First-principles data

[r²SCAN] TiSi/Si(001) stack, with interfacial S: specific interfacial energy = 1.31 J/m2
[r²SCAN] TiPt8/Si(001) stack: specific interfacial energy = -1.69 J/m2
[r²SCAN] MnSb/diamond(110) stack: specific interfacial energy = 4.30 J/m2
[r²SCAN] CrP2/4H-SiC(0001) stack: specific interfacial energy = 1.82 J/m2
[r²SCAN] Re/diamond(110) stack: specific interfacial energy = 4.17 J/m2
[r²SCAN] Nb/F-terminated diamond(111) stack: specific interfacial energy = -3.41 J/m2
[r²SCAN] TaIr on BP(110): specific interfacial energy = 1.76 J/m2
[r²SCAN] LaPt2 on InGaP2(110): specific interfacial energy = 0.19 J/m2